First-principles data

1. Hf2SeTe3 (P3m1), at 6 GPa: PBE+D3(BJ) lattice constant a 3.660 Å, lattice constant c 12.79 Å, density 9.163 g/cm³, mean distance to the nearest neighbour 2.771 Å, mean distance from the Hf site to its 6 nearest neighbours 2.791 Å
2. Mo2SeTe3 (P-6m2, #187), +1% biaxial strain in the (0001) plane, other dimensions held: PBE0@PBE calculated smallest direct gap 1.569 eV
3. Sr3Ti2SnO9 (P4/mmm, #123): PBEsol volume 12.4 Å³ per atom
4. HfMgZn4 (Pmma, #51), -0.75% biaxial strain in the (001) plane: PBE calculated band gap 0.00 eV
5. calcium metavanadate (CaV2O6) (C2/m, #12), at 6 GPa: HSEsol calculated smallest direct gap 4.018 eV
6. Y2ScInN4 (R3m, #160), -4.5% biaxial strain in the (0001) plane, other dimensions held: PBE hole mass (harmonic mean over directions) 0.422 m_e, energy relative to the unstrained cell 80.57 meV/atom, mean in-plane stress, positive in tension -23.23 GPa
7. CdZn4SSe4 (Imm2, #44): PBE energy of formation -0.70 eV per atom
8. GaAlAsSb (P3m1, #156), +1% uniaxial strain along [1-100]: PBE volume 26.9 Å³ per atom
9. LaAlTa2S8 (Cm, #8), -2% biaxial strain in the (001) plane: PBE longest distance from La to its first shell of neighbours 3.075 Å, strain normal to the (001) plane 1.909 %
10. TiNiSi2 (P4/mmm, #123), +0.8% uniaxial strain along [001]: PBE volume 12.9 Å³ per atom
11. HfMoPt8 (P-1, #2): PBEsol longest distance from Mo to its first shell of neighbours 2.805 Å
12. NaZn2 (P6/mmm, #191): revPBE density of states within about 0.2 eV of the Fermi level 0.325 states/eV per atom, mean Fermi velocity 10.02 10⁵ m/s, shear modulus (Hill average) 23.69 GPa, Young's modulus (Hill average) 58.62 GPa, elastic constant C11 81.89 GPa, elastic constant C12 16.85 GPa